Computed values

crystal & space group & system & theory & result \\
\hline
Ca1 Zn1 & P6$_3$/mmc & - & DFT (LDA) & DOS near E$_F$ (about ±0.4 eV) 0.725 states/eV per atom \\
Ba2 F1 O3 Y1(100) & P4/nmm & 4.3 Å slab & r2SCAN+D3(BJ) & surface energy per unit area 0.75 J/m^2 \\